| crystal | space group | case | method | λ |
|---|---|---|---|---|
| ScHf2N3 | P-3m1 | - | linear response in PBEsol | 0.52 |
| La4Mg | I4/m | - | linear response in PBEsol | 1.30 |
| α-MgPd3 | - | - | linear response in r2SCAN | 0.36 |
| Y6As5S | C2/m | - | linear response in r2SCAN | 0.15 |
| Ti3AlC2 | P6_3/mmc | - | linear response in r2SCAN | 0.19 |
| LaNiSi2 | Cmcm | - | linear response in r2SCAN | 0.41 |
| MoGa12 | Im-3m | - | linear response in r2SCAN | 0.21 |
| Nb2C | Pbcn | spin-orbit: if heavy | linear response in r2SCAN | 0.34 |